Simulation summary

- capacitor at V = 0 (film: wurtzite Al0.67Sc0.33N (0001), both electrodes: TiN (111) with Ti termination), 12 cation layers, ordered alloy whose minority cations form zigzag chains, rocksalt TiN pseudomorphic to the film, single ferroelectric domain, abrupt junctions: PBEsol on r²SCAN+rVV10 geometries (remark: the same calculation in r2SCAN+rVV10 missed its lab check; the electrode is strained by up to 5.6%; includes any change in the interface's bonding) change in the electron barrier on polarization switching (pointing away from the electrode minus toward it) -0.95 eV
- parallel-plate capacitor of wurtzite-type Al0.67Sc0.33N(0001) with both Al(111) plates grounded, 8 cation planes thick, ordered alloy with zigzag chains of the rarer cation, fcc Al strained to fit the film, abrupt single-domain model, with 1/3 N removed and 1/3 O added for each outermost cation at its top interface, at the top electrode: PBEsol on r²SCAN+rVV10 geometries (remark: the same calculation in r2SCAN+rVV10 missed its lab check; an electrode reconstructed; a band edge may be pinned at the Fermi level; includes any change in the interface's bonding) change in the electron barrier on polarization switching (pointing away from the electrode minus toward it) 0.38 eV
- LaNiO3/t-KNbO3 (P4mm)/LaNiO3 (001) junction with LaO-terminated electrodes at zero bias (short circuit), tFE = 17 cation layers, NbO2-terminated, cubic perovskite LaNiO3 strained to the FE lattice, sharp interfaces, single domain: PBEsol on r²SCAN+rVV10 geometries (remark: the same calculation in r2SCAN+rVV10 missed its lab check; sensitive to the k-mesh; carriers spilled into the film in r2SCAN+rVV10, so barriers and fields reflect a pinned band edge, not the interface; rough, as the potential in the film isn't linear; includes any change in the interface's bonding) change in the electron barrier on polarization switching (pointing away from the electrode minus toward it) 0.04 eV
- ferroelectric orthorhombic (Pca2_1) Hf0.5Zr0.5O2(001) sandwiched between short-circuited Si-terminated CoSi2(001) electrodes, 8 cation planes thick, ordered alloy, fluorite-type CoSi2 strained to fit the film, abrupt single-domain model, polarization counted from cubic fluorite, with 1 O removed for each outermost cation at its top interface, at the bottom electrode: LDA on r²SCAN+rVV10 geometries (remark: the same calculation in r2SCAN+rVV10 missed its lab check; the electrode is strained by up to 5.1%; includes any change in the interface's bonding) change in the electron barrier on polarization switching (pointing away from the electrode minus toward it) -0.21 eV
- W/o-Hf0.5Zr0.5O2/W stack in short circuit ((001)-oriented Pca2_1 film, (110)-oriented metal), 6-cation-layer monodomain ordered-alloy film, abrupt interfaces, body-centered cubic tungsten strained to match, cubic fluorite as the polarization reference: TASK on r²SCAN+rVV10 geometries (remark: the same calculation in r2SCAN+rVV10 missed its lab check; the film is so thin that its interfaces distort its middle; includes any change in the interface's bonding) change in the electron barrier on polarization switching (pointing away from the electrode minus toward it) -0.29 eV
- SrRuO3/t-KNbO3 (P4mm)/SrRuO3 (001) junction with SrO-terminated electrodes at zero bias (short circuit), tFE = 17 cation layers, NbO2-terminated, cubic perovskite SrRuO3 strained to the FE lattice, sharp interfaces, single domain: RPBE on r²SCAN+rVV10 geometries (remark: the same calculation in r2SCAN+rVV10 missed its lab check; carriers spilled into the film in r2SCAN+rVV10, so barriers and fields reflect a pinned band edge, not the interface; includes any change in the interface's bonding) change in the electron barrier on polarization switching (pointing away from the electrode minus toward it) 0.55 eV
- Mo/o-Hf0.5Zr0.5O2/Mo stack in short circuit ((001)-oriented Pca2_1 film, (110)-oriented metal), 8 cation planes thick, ordered alloy, bcc Mo strained to fit the film, abrupt single-domain model, polarization counted from cubic fluorite, with W in place of all the outermost cations and 1 O added for each outermost cation at its top interface, at the top electrode: PBEsol on r²SCAN+rVV10 geometries (remark: the same calculation in r2SCAN+rVV10 missed its lab check; includes any change in the interface's bonding) change in the electron barrier on polarization switching (pointing away from the electrode minus toward it) 0.76 eV
- shorted capacitor of wurtzite Al0.67Sc0.33N (0001) on Pt(111) and under Ti-ended TiN(111), 8 cation planes thick, ordered alloy with zigzag chains of the rarer cation, fcc Pt and rock-salt TiN strained to fit the film, abrupt single-domain model, at the top electrode: r²SCAN+rVV10 (remark: this method missed its lab check; the top electrode is strained by up to 5.6%; includes any change in the interface's bonding) change in the electron barrier on polarization switching (pointing away from the electrode minus toward it) -1.04 eV, change in the electron barrier on polarization switching (pointing away from the electrode minus toward it, scaled to a thick film) -0.99 eV, effective screening length -0.041 Å
- capacitor at V = 0 (film: wurtzite AlN (0001), both electrodes: NiAl (001) with Ni termination), 8 cation layers thick, CsCl-type NiAl strained to match the film, abrupt interfaces, single domain: LDA on r²SCAN+rVV10 geometries (remark: the same calculation in r2SCAN+rVV10 missed its lab check; the electrode is strained by up to 6.0%; includes any change in the interface's bonding) change in the electron barrier on polarization switching (pointing away from the electrode minus toward it) 0.59 eV
- (001)-oriented polar orthorhombic ZrO2 (space group Pca2_1) between short-circuited tantalum-terminated TaC(111) electrodes, monodomain film of 8 cation layers, rocksalt TaC electrodes strained to the film lattice, sharp interfaces, P relative to cubic fluorite: LDA on r²SCAN+rVV10 geometries (remark: the same calculation in r2SCAN+rVV10 missed its lab check; includes any change in the interface's bonding) change in the electron barrier on polarization switching (pointing away from the electrode minus toward it) -0.52 eV
- SrRuO3/t-BaTiO3 (P4mm)/SrRuO3 (001) junction with RuO2-terminated electrodes at zero bias (short circuit), tFE = 13 cation layers, BaO-terminated, cubic perovskite SrRuO3 strained to the FE lattice, sharp interfaces, single domain: LDA on r²SCAN+rVV10 geometries (remark: the same calculation in r2SCAN+rVV10 missed its lab check; sensitive to spin; a band edge may be pinned at the Fermi level; includes any change in the interface's bonding) change in the electron barrier on polarization switching (pointing away from the electrode minus toward it) 0.50 eV
- short-circuited Al(001)/KNbO3(001)/Al(001) capacitor with a tetragonal P4mm film, 16 cation planes thick, ending in NbO2 below and KO above, fcc Al strained to fit the film, abrupt single-domain model, at the top electrode: RPBE on r²SCAN+rVV10 geometries (remark: the same calculation in r2SCAN+rVV10 missed its lab check; an electrode reconstructed; sensitive to the k-mesh; carriers spilled into the film in r2SCAN+rVV10, so barriers and fields reflect a pinned band edge, not the interface; includes any change in the interface's bonding) change in the electron barrier on polarization switching (pointing away from the electrode minus toward it) 0.28 eV
- parallel-plate capacitor of wurtzite-type AlN(0001) with both W(110) plates grounded, 6 cation monolayers, single-domain state, abrupt contacts to body-centred cubic W strained onto the film: PBEsol with a finer k-mesh on r²SCAN+rVV10 geometries (remark: the same calculation in r2SCAN+rVV10 missed its lab check; the film is so thin that its interfaces distort its middle; includes any change in the interface's bonding) change in the electron barrier on polarization switching (pointing away from the electrode minus toward it) -0.77 eV
- wurtzite-type GaN(0001) layer contacted on both sides by grounded RuAl(110) electrodes, 8 cation layers thick, CsCl-type RuAl strained to match the film, abrupt interfaces, single domain: LDA on r²SCAN+rVV10 geometries (remark: the same calculation in r2SCAN+rVV10 missed its lab check; the electrode is strained by up to 7.6%; includes any change in the interface's bonding) change in the electron barrier on polarization switching (pointing away from the electrode minus toward it) -0.35 eV
- capacitor stack at 0 V (film: wurtzite Al0.67Sc0.33N (0001), both electrodes: Zr (0001)), 8 cation monolayers, zigzag-chain minority-cation order, hcp Zr epitaxially strained to the film, single-domain state: TASK on r²SCAN+rVV10 geometries (remark: the same calculation in r2SCAN+rVV10 missed its lab check; an interface reacted; includes any change in the interface's bonding) change in the electron barrier on polarization switching (pointing away from the electrode minus toward it) -0.02 eV
- capacitor at V = 0 (film: wurtzite ZnO (0001), both electrodes: RuO2 (101) with O termination), 8 cation planes thick, rutile RuO2 strained to fit the film, abrupt single-domain model: PBEsol on r²SCAN+rVV10 geometries (remark: the same calculation in r2SCAN+rVV10 missed its lab check; carriers spilled into the film in r2SCAN+rVV10, so barriers and fields reflect a pinned band edge, not the interface; includes any change in the interface's bonding) change in the electron barrier on polarization switching (pointing away from the electrode minus toward it) 1.07 eV
- capacitor stack at 0 V (film: wurtzite AlN (0001), both electrodes: Hf (0001)), 8 cation planes thick, hcp Hf strained to fit the film, single domain: PBEsol on r²SCAN+rVV10 geometries (remark: the same calculation in r2SCAN+rVV10 missed its lab check; an interface reacted; includes any change in the interface's bonding) change in the electron barrier on polarization switching (pointing away from the electrode minus toward it) -0.40 eV
- short-circuited Pt(001)/BaTiO3(001)/Pt(001) capacitor with a tetragonal P4mm film, film: 17 cation layers, termination: BaO, biaxial strain: -2%, electrodes: Pt (fcc) strained to the film, model: abrupt single-domain: PBEsol with a finer k-mesh on r²SCAN+rVV10 geometries (remark: the same calculation in r2SCAN+rVV10 missed its lab check; a band edge may be pinned at the Fermi level; includes any change in the interface's bonding) change in the electron barrier on polarization switching (pointing away from the electrode minus toward it) -0.47 eV
- capacitor at V = 0 (film: wurtzite Al0.67Sc0.33N (0001), both electrodes: HfN (111) with Hf termination), 8 cation layers, ordered alloy whose minority cations form zigzag chains, rocksalt HfN pseudomorphic to the film, single ferroelectric domain, abrupt junctions: LDA on r²SCAN+rVV10 geometries (remark: the same calculation in r2SCAN+rVV10 missed its lab check; a band edge is near the Fermi level in r2SCAN+rVV10, so carriers may spill into the film; includes any change in the interface's bonding) change in the electron barrier on polarization switching (pointing away from the electrode minus toward it) 0.40 eV
- capacitor at V = 0 (film: wurtzite Al0.75Sc0.25N (0001), both electrodes: TaC (111) with C termination), 8 cation layers, ordered alloy whose minority cations form zigzag chains, rocksalt TaC pseudomorphic to the film, single ferroelectric domain, abrupt junctions: PBEsol with a finer k-mesh on r²SCAN+rVV10 geometries (remark: the same calculation in r2SCAN+rVV10 missed its lab check; includes any change in the interface's bonding) change in the electron barrier on polarization switching (pointing away from the electrode minus toward it) -0.69 eV
- a shorted capacitor of tetragonal (P4mm) PbZr0.5Ti0.5O3 (001) between Cu(001) electrodes, 17 cation planes thick, ending in (Zr,Ti)O2, ordered alloy, fcc Cu strained to fit the film, abrupt single-domain model: RPBE on r²SCAN+rVV10 geometries (remark: the same calculation in r2SCAN+rVV10 missed its lab check; a band edge may be pinned at the Fermi level; includes any change in the interface's bonding) change in the electron barrier on polarization switching (pointing away from the electrode minus toward it) 1.02 eV
- Ru/o-Hf0.5Zr0.5O2/Ru stack in short circuit ((111)-oriented Pca2_1 film, (0001)-oriented metal), 6 cation planes thick, ordered alloy, hcp Ru strained to fit the film, abrupt single-domain model, polarization counted from cubic fluorite, with 1 O added for each outermost cation at its top interface, at the bottom electrode: LDA on r²SCAN+rVV10 geometries (remark: the same calculation in r2SCAN+rVV10 missed its lab check; includes any change in the interface's bonding) change in the electron barrier on polarization switching (pointing away from the electrode minus toward it) -0.15 eV
- short-circuited V(001)/PbTiO3(001)/V(001) capacitor with a tetragonal P4mm film, 16 cation planes thick, ending in TiO2 below and PbO above, bcc V strained to fit the film, abrupt single-domain model, at the top electrode: LDA on r²SCAN+rVV10 geometries (remark: the same calculation in r2SCAN+rVV10 missed its lab check; the electrode is strained by up to 7.9%; carriers spilled into the film in r2SCAN+rVV10, so barriers and fields reflect a pinned band edge, not the interface; sensitive to the k-mesh; includes any change in the interface's bonding) change in the electron barrier on polarization switching (pointing away from the electrode minus toward it) -0.02 eV
- a shorted capacitor of tetragonal (P4mm) PbTiO3 (001) between Pt(001) electrodes, 17 cation planes thick, ending in TiO2, fcc Pt strained to fit the film, abrupt single-domain model, with Zr in place of all the outermost cations at its top interface, at the bottom electrode: LDA on r²SCAN+rVV10 geometries (remark: the same calculation in r2SCAN+rVV10 missed its lab check; a band edge is near the Fermi level in r2SCAN+rVV10, so carriers may spill into the film; includes any change in the interface's bonding) change in the electron barrier on polarization switching (pointing away from the electrode minus toward it) 0.50 eV
- ferroelectric orthorhombic (Pca2_1) Hf0.5Zr0.5O2(111) sandwiched between short-circuited V-terminated VN(111) electrodes, 6 cation layers, ordered alloy, rock-salt VN strained to match the film, abrupt interfaces, single domain, polarization referenced to cubic fluorite: PBEsol with a finer k-mesh on r²SCAN+rVV10 geometries (remark: the same calculation in r2SCAN+rVV10 missed its lab check; the electrode is strained by up to 6.9%; an electrode reconstructed; includes any change in the interface's bonding) change in the electron barrier on polarization switching (pointing away from the electrode minus toward it) 0.09 eV
- a shorted capacitor of wurtzite GaN (0001) between Cu(111) electrodes, 8 cation planes thick, fcc Cu strained to fit the film, abrupt single-domain model: PBEsol on r²SCAN+rVV10 geometries (remark: the same calculation in r2SCAN+rVV10 missed its lab check; includes any change in the interface's bonding) change in the electron barrier on polarization switching (pointing away from the electrode minus toward it) -0.08 eV
- short-circuited Al(001)/BaTiO3(001)/Al(001) capacitor with a tetragonal P4mm film, 17 cation planes thick, ending in TiO2, fcc Al strained to fit the film, abrupt single-domain model: RPBE on r²SCAN+rVV10 geometries (remark: the same calculation in r2SCAN+rVV10 missed its lab check; carriers spilled into the film in r2SCAN+rVV10, so barriers and fields reflect a pinned band edge, not the interface; includes any change in the interface's bonding) change in the electron barrier on polarization switching (pointing away from the electrode minus toward it) -0.01 eV
- a shorted capacitor of wurtzite AlN (0001) between Si-ended NiSi2(111) electrodes, 8 cation planes thick, fluorite-type NiSi2 strained to fit the film, abrupt single-domain model: r²SCAN+rVV10 (remark: this method missed its lab check; the electrode is strained by up to 5.8%; an electrode reconstructed; includes any change in the interface's bonding) change in the electron barrier on polarization switching (pointing away from the electrode minus toward it) -1.02 eV, change in the electron barrier on polarization switching (pointing away from the electrode minus toward it, scaled to a thick film) -0.98 eV, effective screening length -0.032 Å
- short-circuited TiC(001)/KNbO3(001)/TiC(001) heterostructure with KNbO3 in the tetragonal P4mm phase, 17 cation planes thick, ending in KO, rock-salt TiC strained to fit the film, abrupt single-domain model: PBEsol on r²SCAN+rVV10 geometries (remark: the same calculation in r2SCAN+rVV10 missed its lab check; the electrode is strained by up to 8.1%; sensitive to the k-mesh; carriers spilled into the film in r2SCAN+rVV10, so barriers and fields reflect a pinned band edge, not the interface; includes any change in the interface's bonding) change in the electron barrier on polarization switching (pointing away from the electrode minus toward it) 0.63 eV
- short-circuited Ag(001)/KNbO3(001)/Ag(001) capacitor with a tetragonal P4mm film, 17 cation planes thick, ending in KO, fcc Ag strained to fit the film, abrupt single-domain model: RPBE on r²SCAN+rVV10 geometries (remark: the same calculation in r2SCAN+rVV10 missed its lab check; sensitive to the k-mesh; carriers spilled into the film in r2SCAN+rVV10, so barriers and fields reflect a pinned band edge, not the interface; includes any change in the interface's bonding) change in the electron barrier on polarization switching (pointing away from the electrode minus toward it) 0.69 eV
- (001)-oriented polar orthorhombic Hf0.5Zr0.5O2 (space group Pca2_1) between short-circuited titanium-terminated TiN(111) electrodes, 8 cation planes thick, ordered alloy, at -2% biaxial strain, rock-salt TiN strained to fit the film, abrupt single-domain model, polarization counted from cubic fluorite: RPBE on r²SCAN+rVV10 geometries (remark: the same calculation in r2SCAN+rVV10 missed its lab check; includes any change in the interface's bonding) change in the electron barrier on polarization switching (pointing away from the electrode minus toward it) 0.36 eV
- SrRuO3/t-PbTiO3 (P4mm)/SrRuO3 (001) junction with RuO2-terminated electrodes at zero bias (short circuit), 17 cation layers, PbO-terminated, -3% biaxial strain, cubic perovskite SrRuO3 strained to match the film, abrupt interfaces, single domain: r²SCAN+rVV10 (remark: this method missed its lab check; sensitive to spin; carriers spilled into the film in r2SCAN+rVV10, so barriers and fields reflect a pinned band edge, not the interface; includes any change in the interface's bonding) change in the electron barrier on polarization switching (pointing away from the electrode minus toward it) 2.02 eV, change in the electron barrier on polarization switching (pointing away from the electrode minus toward it, scaled to a thick film) 2.32 eV, effective screening length 0.087 Å